Pt<sub>2</sub>In<sub>3</sub> (#164) by r2SCAN+rVV10 => density of electronic states g(E) within roughly 0.4 eV on either side of the Fermi level 0.221 states/eV per atom
Mg<sub>3</sub>ZrCu<sub>4</sub> (#166), neutral vacant Mg site (Va<sub>Mg</sub>) (8-fold site), 32-site supercell by PBEsol => density of electronic states g(E) within roughly 0.4 eV on either side of the Fermi level 0.484 states/eV per atom
Ti<sub>5</sub>S<sub>4</sub> (#87) by r2SCAN => density of electronic states g(E) within roughly 0.4 eV on either side of the Fermi level 0.724 states/eV per atom
Ca<sub>3</sub>InO (#221) by HSE06 => density of electronic states g(E) within roughly 0.4 eV on either side of the Fermi level 0.445 states/eV per atom
VSiSb (#129), Zr dopant on a vanadium site (Zr<sub>V</sub>), sublattice concentration 1/8 by r2SCAN => density of electronic states g(E) within roughly 0.4 eV on either side of the Fermi level 0.304 states/eV per atom
La<sub>6</sub>BiAs<sub>3</sub>Te<sub>2</sub> (#2) by r2SCAN => density of electronic states g(E) within roughly 0.4 eV on either side of the Fermi level 0.379 states/eV per atom
rhombohedral Sb (#166), Au at a substitutional site (Au<sub>Sb</sub>), Au doping level: 3.12% by TM => density of electronic states g(E) within roughly 0.4 eV on either side of the Fermi level 0.301 states/eV per atom
AuCu6Sn5 (P-6m2), Pd substituting for Cu (site 1 of 3), 1 in 18 by optB88-vdW => density of electronic states g(E) within roughly 0.4 eV on either side of the Fermi level 0.352 states/eV per atom
Sr<sub>2</sub>ScPd<sub>7</sub>P<sub>3</sub> (#119), K dopant on a Sr site (K<sub>Sr</sub>), sublattice concentration 1/4 by HSE12s => density of electronic states g(E) within roughly 0.4 eV on either side of the Fermi level 0.349 states/eV per atom
CaMn<sub>4</sub>Al<sub>8</sub> (#139) by r2SCAN (remark: not the ground state; doubtful) => density of electronic states g(E) within roughly 0.4 eV on either side of the Fermi level 0.658 states/eV per atom
Y<sub>4</sub>SbBi<sub>3</sub> (#13), Te dopant on a Bi site (Te<sub>Bi</sub>) (site 3 of 3), Te doping level: 8.33% by HSE06 (remark: doubtful) => density of electronic states g(E) within roughly 0.4 eV on either side of the Fermi level 0.145 states/eV per atom
Sc<sub>5</sub>PtNi<sub>4</sub> (#123), neutral Pt-on-Sc antisite defect (Pt<sub>Sc</sub>) (site 2 of 3), 40-site supercell by r2SCAN+SOC => density of electronic states g(E) within roughly 0.4 eV on either side of the Fermi level 0.617 states/eV per atom
Ca<sub>2</sub>TiIr<sub>3</sub> (#194), neutral Ca-on-Ir antisite defect (Ca<sub>Ir</sub>), 36-site supercell by r2SCAN+SOC => density of electronic states g(E) within roughly 0.4 eV on either side of the Fermi level 0.623 states/eV per atom
InAl<sub>3</sub>B<sub>4</sub>As<sub>8</sub> (#8) by HISS => density of electronic states g(E) within roughly 0.4 eV on either side of the Fermi level 0.020 states/eV per atom
Zr<sub>3</sub>PtCu<sub>2</sub>Al<sub>3</sub> (#157) by rev-vdW-DF2 => density of electronic states g(E) within roughly 0.4 eV on either side of the Fermi level 0.562 states/eV per atom
La2CoZnBi (P4/mmm) by r2SCAN => density of electronic states g(E) within roughly 0.4 eV on either side of the Fermi level 0.373 states/eV per atom
Pd<sub>3</sub>AuSn<sub>2</sub>Sb<sub>6</sub> (#148), neutral Pd-on-Sn antisite defect (Pd<sub>Sn</sub>), 24-site supercell by vdW-DF-cx => density of electronic states g(E) within roughly 0.4 eV on either side of the Fermi level 0.399 states/eV per atom
Pd<sub>8</sub>SbP<sub>2</sub> (#12), Ag dopant on a Pd site (Ag<sub>Pd</sub>) (site 3 of 3), Ag doping level: 12.5% by optPBE-vdW => density of electronic states g(E) within roughly 0.4 eV on either side of the Fermi level 0.392 states/eV per atom
Sc<sub>2</sub>Rh<sub>6</sub>B (#225), neutral interstitial B (B<sub>i</sub>), 36-site supercell by MS0 => density of electronic states g(E) within roughly 0.4 eV on either side of the Fermi level 0.581 states/eV per atom
YB<sub>6</sub> (#221), Pt dopant on an Y site (Pt<sub>Y</sub>), sublattice concentration 1/4 by optB88-vdW => density of electronic states g(E) within roughly 0.4 eV on either side of the Fermi level 0.110 states/eV per atom
NiCuSn<sub>4</sub> (#123), Al dopant on a Sn site (Al<sub>Sn</sub>), sublattice concentration 1/16 by PBEsol => density of electronic states g(E) within roughly 0.4 eV on either side of the Fermi level 0.390 states/eV per atom
Sc2PdAu (P4/mmm), neutral Sc-on-Au antisite, 32-atom cell by PBEsol => density of electronic states g(E) within roughly 0.4 eV on either side of the Fermi level 0.888 states/eV per atom
PdAu<sub>3</sub>In<sub>2</sub> (#12) by r2SCAN+SOC => density of electronic states g(E) within roughly 0.4 eV on either side of the Fermi level 0.304 states/eV per atom
BaIrO<sub>3</sub> (#15), Ca dopant on a Ba site (Ca<sub>Ba</sub>) (10-fold site), sublattice concentration 1/6 by HSE06 => density of electronic states g(E) within roughly 0.4 eV on either side of the Fermi level 0.366 states/eV per atom